formula & case & functional & remark & ⁶⁷Zn NMR quadrupolar coupling parameter C_Q [MHz] \\
\hline
a-Ga-Zn-O (cation ratio Ga:Zn = 1:1) & Zn atom (bonded to 3 O at 1.86 to 1.93 Å), defect-free, melt-quenched sample 5 & LAK on r2SCAN geometries & such values missed their lab check; a learned potential made the glass & 53.2 \\
a-In-Zn-O (cation ratio In:Zn = 1:5) & Zn atom (bonded to 4 O at 1.98 to 2.19 Å), defect-free, melt-quenched sample 3 & LAK on r2SCAN geometries & such values missed their lab check; a learned potential made the glass & -17.6 \\
a-Ga-Zn-O (cation ratio Ga:Zn = 1:2) & Zn atom (bonded to 4 O at 1.91 to 2.06 Å) (the 3rd highest in coupling of 3 such), defect-free, melt-quenched sample 4 & LAK on r2SCAN geometries & such values missed their lab check; a learned potential made the glass & -22.7 \\